Simulation summary

compound  symmetry  system  functional  remark  result
reduced-density amorphous InGaZnO4 (ρ = 5.53 g cm⁻³)  -  O atom (bonded to 3 In; 3.61 Å from the defect) at interstitial H (charge -1; as a hydroxyl; nearest metals Ga at 2.4 Å, In at 2.6 Å, In at 2.8 Å, Ga at 2.8 Å and In at 2.8 Å)  r2SCAN  such values missed their lab check; a learned potential made the glass; the structure isn't a minimum in HSE06; metals trap two of the electrons, and in HSE06 such forms are almost never as stable as charge +1; includes a lasting rearrangement of the glass  ¹⁷O quadrupole coupling C_Q (eQV_zz/h) 3.55 MHz; asymmetry parameter η of the electric field gradient tensor 0.60
α-cristobalite SiO2(101) with 4.9 Si-CH3 per nm²  -  C atom (in CO2; bonded to 2 O, and to C of the surface) of reacted CO2 (turned into C2H3O2 (with CH3 from the slab, on Si)), coverage 0.61 per nm²  PBEsol ΔSCF on r2SCAN+rVV10 geometries  not checked against measurements; other products may be lower; less sure, as electrons probably drifted into a level that the hole pulls down  C 1s binding energy shift relative to C bonded to 2 O in gas-phase CO2 -3.47 eV
wurtzite gallium nitride  P6_3mc  P atom occupying a N lattice site, neutral defects at 1e20 cm⁻³  r2SCAN + T-matrix and Boltzmann transport  this method missed its lab check  mean phonon-defect scattering rate τ⁻¹ at 1 THz from the mass perturbation VM alone 0.0026 ns⁻¹; mean phonon-defect scattering rate τ⁻¹ at 1.5 THz from the mass perturbation VM alone 0.013 ns⁻¹; mean phonon-defect scattering rate τ⁻¹ at 2 THz from the mass perturbation VM alone 0.043 ns⁻¹; mean phonon-defect scattering rate τ⁻¹ at 3 THz from the mass perturbation VM alone 0.23 ns⁻¹; mean phonon-defect scattering rate τ⁻¹ at 4 THz from the mass perturbation VM alone 1.0 ns⁻¹; mean phonon-defect scattering rate τ⁻¹ at 6 THz from the mass perturbation VM alone 1.2 ns⁻¹
aminated monoclinic HfO2(001) (3.8 bridging NH2/nm², 3.8 bridging OH/nm²) after adsorption of 5.7 HCl/nm²  -  1.05 nm² surface cell  RPBE//r2SCAN+rVV10  a rebuilt layer, which a real surface needn't reach; the starting surface has a lower form  shift of the vacuum level from the unmodified surface, relative to the potential deep in the slab 0.87 eV
a-Si3N4 with 4.3 NH2/nm² and 4.3 NH/nm²  -  reaction Mo(CO)6 → MoC6O6(NH2)* (in which the surface's Si-N bond parts, with what it took from the surface in brackets) at a full inhibitor layer of HCOOH (bound by HCOOH + NH2* → CHO2* + NH3; 4.3 per nm²), less one molecule per cell,, A = 1.16 nm², P = 10 Pa  transition-state theory on ωB97M-V//r2SCAN+rVV10  not checked against measurements; an unconfirmed saddle; its edge-sharing tetrahedra may be unusually reactive; one patch of a glass that a learned potential made; the slab has a lower form; with estimated vibrations  log10 of the net rate per site in s⁻¹ at 150 °C, ignoring competing reactions -13.3; log10 of the net rate per site in s⁻¹ at 250 °C, ignoring competing reactions -11.1; log10 of the net rate per site in s⁻¹ at 350 °C, ignoring competing reactions -9.7
bare (100)-oriented silicon surface with asymmetric dimers in a primitive (2×2) pattern  -  N atom (in C3H8N; bonded to 2 C, and to Si of the surface) of the adsorbed product of the step Hf(NEtMe)4 → Hf(NEtMe)3* + NEtMe*, at a coverage of 0.85/nm²  r2SCAN on r2SCAN+rVV10 geometries  the product may have lower forms  ground-state partial charge on N from Bader analysis -1.56 e; Bader charge of N with the core hole (hole charge included) -1.35 e; gain in QTAIM electron population of the adsorbate due to the core hole (exaggerates the charge transfer) 0.18
N solute atom at the [1-10]-axis Σ3 symmetric tilt CSL boundary on the (111) plane of bcc Mo  -  area per solute atom of 0.69 nm²  r2SCAN  not checked against measurements  FS segregation energy with the solute in its most stable site on either fracture surface, interstitial site in bulk Mo as zero (negative = bound) -2.21 eV
Ru(0001) with a (2×2) overlayer of 0.25 ML O in hcp hollow sites  -  bis(cyclopentadienyl)ruthenium adsorbed, 1.01 nm² supercell  r2SCAN+rVV10  -  change in surface dipole moment per simulation cell upon adsorption (positive when its positive end faces outward) 0.66 e Å; work function change upon adsorption -1.18 eV; ΔZPE for adsorption -0.03 eV; harmonic ΔS of adsorption at 250 °C and 1 bar -167 J/(mol K)
bixbyite In2O3  Ia-3  vanadium (V, which isn't a vacancy) on In's site, in its lowest form at each charge  DD-r2SCAN  the supercell may bias an open shell's anisotropy; not checked against measurements  minimum dE_f/dε over defect orientations for biaxial tensile strain in the (001) plane, charge state 0 72 meV/%; maximum dE_f/dε over defect orientations for biaxial tensile strain in the (001) plane, charge state 0 77 meV/%; rate of change of the formation energy with uniaxial-stress tensile strain along [110], q = 0, lowest value over orientations 25 meV/%; highest slope of formation energy vs. tensile strain among defect orientations, uniaxial stress along [110], charge 0 26 meV/%
amorphous In-Ga-Zn oxide (In:Ga:Zn = 1:3:6)  -  O atom (bonded to 1 In, 1 Ga and 2 Zn; 2.52 Å from the defect) at an O vacancy holding two H (charge +2; as one H on metal and a hydroxyl; the missing O was bonded to 1 Ga and 3 Zn; nearest metals Ga at 1.7 Å, Zn at 2.0 Å, Zn at 2.1 Å, Zn at 2.4 Å and Ga at 3.3 Å)  r2SCAN  not checked against measurements; a learned potential made the glass; includes a lasting rearrangement of the glass; without the cell's charged background, about 0.2 eV higher per unit of positive charge; with the core hole its sign may differ  O 1s BE shift (initial state only) vs. mean O BE of the defect-free film 0.58 eV; initial-state ΔBE(O 1s) vs. the same atom without the defect 0.09 eV
elementary step NH3(ads) + Br(ads) → NH2(ads) + HBr(ads) on tetragonal MoSi2(112) with Si termination  -  -  rev-vdW-DF2  -  length of the breaking N-H bond in the transition state 2.82 Å; transition-state H–Br distance for the bond being formed 1.44 Å; transition-state imaginary-mode wavenumber with immobile slab atoms, sign dropped 239 cm-1; net atomic Bader charges summed over the adsorbate in the transition state -0.76 e; ΔE_ZPE‡ for the forward reaction -0.19 eV
bare Rh(111)  -  C atom (bonded to 3 F, and to Rh of the surface) of intact adsorbed CF3, coverage 1.01 per nm²  PBEsol ΔSCF on r2SCAN+rVV10 geometries  not checked against measurements  XPS chemical shift of C 1s vs. C bonded to 4 H in CH4(g) (adsorbate-free surface work function added) 3.62 eV
OH⁻ attack in water that cleaves the Si–O bond of SiF3-OGe(OH)3 (a molecular model of SiGe oxide)  -  3 added explicit waters, c(etchant) = 1 mol/L, associative path instead of the lowest path located  ωB97M-V/SMD//B3LYP-D4  this method missed its lab check  free energy of activation ΔG_act (25 °C, max. rise from reactants or any prior minimum) 86.7 kJ/mol
gas-phase dissociation MoMe(CO)3⁺ → MoMe(CO)2 + CO⁺  -  -  ωB97M-V//ωB97X-D3(BJ)  not checked against measurements  D(0 K) 8.63 eV
bare TiN(100) slab  -  reaction [C5H7O2]* + Ru(PhEt)(Et-chd) → [C5H7O2]Ru(PhEt)* + Et-chd (Ru(PhEt)(Et-chd) = (1-ethyl-1,4-cyclohexadiene)(ethylbenzene)ruthenium) at a full inhibitor layer of acetylacetone (enol) (bound by Hacac → C5H7O2* + ½ H2; 3.4 per nm²), less one molecule per cell,, 1.78 nm² supercell  r2SCAN+rVV10  not checked against measurements; a higher saddle may lie on the way; from a constrained structure, not a true saddle; its electronic state is in doubt  energy barrier with respect to the adsorbed state 2.31 eV
Nb + Te system (two neutral atoms in free space)  -  lowest electronic state found, classical scattering, repulsive part of the potential, vs. center-of-mass energy  scalar-relativistic Hartree-Fock  not checked against measurements  σm at 100 eV 5.73 Å²; σm at 300 eV 3.53 Å²; σm at 1000 eV 1.91 Å²; σm at 3000 eV 1.03 Å²
MnP-type rhodium germanide  -  r2SCAN-optimized geometry with lattice parameters b < a < c  PBEsol  -  Sharvin conductance per unit area through the (111) plane 0.651 ×10¹⁵ S/m²
RuAl (ruthenium aluminide)  Pm-3m  [1-11]-oriented step edge on the (110) face, 8-fold coordinated Al atom (neighbors within 3.09 Å) on the stepped (3 2 -1) surface with 6.1 Å wide terraces and unreconstructed single-layer steps  PBEsol  -  displacement Δz from the ideal bulk site along the outward normal of the vicinal surface -0.07 Å; mean bond strain with respect to the bulk crystal -1.2 %
Mo(CO)2_ads → Mo(CO)_ads + CO_ads on Mo2N(001) (β phase, Mo/N surface termination)  -  -  harmonic transition-state theory on r2SCAN+rVV10//rev-vdW-DF2  the same calculation in rev-vdW-DF2 missed its lab check on barriers; the surface itself rearranges; the saddle has no imaginary mode on a rigid slab  log10 of the forward rate constant in s⁻¹ at 200 °C 1.9; log10 of the forward rate constant in s⁻¹ at 300 °C 3.8; log10 of the forward rate constant in s⁻¹ at 400 °C 5.2
unsupported (101) slab of rutile TiO2 (space group P42/mnm) containing 6 cation layers  -  2 by 1 cell, each surface having taken up 7 H2O for every 50 Å²  one-shot HSE06 on r2SCAN+rVV10 orbitals and geometries  the same calculation in r2SCAN+rVV10 missed its lab check  γ_surf (mean of both faces, relative to the crystal and free H2O at 0 K) -0.7 J m⁻²; energy of adsorption on the initially bare film, per H2O (negative when energetically favoured) -0.789 eV
4H-silicon carbide  -  complex formed by antisite C on the Si sublattice and a F atom occupying a C lattice site, 4H polytype, charge -1, Cs symmetry, atom: the defect's F, with 1 Si as neighbours  r2SCAN  -  on-site force constant along the stiffest axis (all other atoms fixed) 29.2 eV/Å²; on-site IFC (intermediate axis, other atoms fixed) 7.27 eV/Å²; on-site force constant along the softest direction (all other atoms fixed) 2.45 eV/Å²
hexagonal lanthanum oxide  -  La vacancy, charge 0, spin 1/2, about C1 symmetry, nucleus: La with 8 O at 2.32 to 2.91 Å, 2.84 Å from the atom with the most spin  PBEsol on HSE06 geometries  a lower, rearranged state exists; the state is in doubt; the isotropic part lacks core polarization  A_iso(¹³⁹La) -11.2 MHz; anisotropic HF constant b of ¹³⁹La (defined by A∥ = a + 2b) -1.26 MHz
GaAs (gallium arsenide)  F-43m  pure shear stress on the (111) plane in the [11-2] direction  r2SCAN  -  minimum Ga–As distance at maximum stress among atoms that are neighbors in the unstrained crystal 2.44 Å; longest Ga-As distance at maximum stress among pairs that are neighbours in the undeformed lattice 2.54 Å
amorphous indium gallium zinc oxide with an atomic ratio of In:Ga:Zn = 5:1:3  -  O atom (bonded to 3 In and 1 Zn at 2.06 to 2.27 Å), pristine, quenched model 3  r2SCAN with semicore states  such values missed their lab check; a learned potential made the glass  ¹⁷O quadrupole coupling C_Q (eQV_zz/h) 2.51 MHz
Si solute atom at a CSL interface of Mo(110) and Ti(0001)  -  substituting on the most open Mo site, one solute atom per 1.05 nm², matched at 15:14 surface cells, rotated by 0.4°, Ti strained by 1.4% and -0.6%  r2SCAN  not checked against measurements; an idealized interface, with no sites tried inside the Ti; the partner has distorted  impurity segregation energy with respect to the substitutional position in bulk Mo (negative = attractive) -0.26 eV
reaction HMe-amd* → Me-amd* + H* on Al/Ir-terminated IrAl(110)  -  HMe-amd: N,N'-dimethylacetamidine, Me-amd: N,N'-dimethylacetamidinate  rev-vdW-DF2  not checked against measurements  reaction energy with each species adsorbed separately -0.47 eV
ZB indium arsenide  -  P interstitial defect  r2SCAN+rVV10 with HSE06 band edges  a lower state may be missing; this method missed its lab check  highest stable charge state 1 e; q_min (lowest stable charge state) 0.00 e
otherwise clean Ge(001)-2×1 with in-plane strain ε∥ = −1.5%  -  reaction Cl* + H* → HCl(g) (recombinative desorption) at the two atoms of one dimer (Ge-Cl and Ge-H), 2.48 nm² surface cell  transition-state theory on RPBE//r2SCAN+rVV10  r2SCAN+rVV10 missed its lab check on barriers; the products lie above the transition state  log10 k (k in s⁻¹) at 300 °C 1.1; log10 k (k in s⁻¹) at 400 °C 2.9; log10 k (k in s⁻¹) at 500 °C 4.2
clean InP(110)  -  reaction Ga(CH3)3(g) → Ga(CH3)2* + CH3* (dissociative adsorption; Ga(CH3)2 goes to the P atom and CH3 to the In atom) at two bonded surface atoms (bare In and bare P), 1.47 nm² cell  r2SCAN+rVV10  this method missed its lab check on barriers  ΔE‡ relative to the adsorbed reactants 0.37 eV; relative energy of the TS (separated reactants = 0) -0.88 eV; reverse barrier 0.39 eV
amorphous indium gallium zinc oxide with an atomic ratio of In:Ga:Zn = 2:1:1  -  O atom (neighbours In at 2.05 Å (which has 5 O), In at 2.09 Å (6 O), In at 2.29 Å (4 O); 2.26 Å from the defect) at an O vacancy holding one H (charge -1; as H on metal; the missing O was bonded to 3 In and 1 Zn; nearest metals Ga at 1.6 Å, In at 1.7 Å, In at 2.4 Å, Zn at 3.0 Å and In at 3.6 Å)  HSE06 on r2SCAN geometries  such values missed their lab check; a learned potential made the glass; metals trap two of the electrons, and in HSE06 such forms are almost never as stable as charge +1  ¹⁷O quadrupole coupling C_Q (eQV_zz/h) 5.92 MHz; asymmetry parameter η of the electric field gradient tensor 0.62
gas-phase negative ion formation via e⁻ + PHBr2 → PHBr + Br⁻  -  -  ωB97M-V//ωB97X-D3(BJ)  not checked against measurements  thermodynamic energy threshold E_thr at 0 K -0.59 eV
bare W(110)  -  reaction Hf(NMe2)4 → C8H23HfN4* + H* (by C-H scission; Hf(NMe2)4 = tetrakis(dimethylamido)hafnium) at a full inhibitor layer of hexafluoroacetylacetone (enol) (bound by Hhfac → C5HO2F6* + ½ H2; 2.0 per nm²), 1.48 nm² cell, gas at 10 Pa  transition-state theory on r2SCAN+rVV10  not checked against measurements; a product has no bond to the surface, and might desorb; assumes that the H is carried off; the inhibitors move aside, over an unknown barrier; with estimated vibrations  log10 of the net rate per site in s⁻¹ at 150 °C, ignoring competing reactions 1.5; log10 of the net rate per site in s⁻¹ at 250 °C, ignoring competing reactions -0.1; log10 of the net rate per site in s⁻¹ at 350 °C, ignoring competing reactions -1.1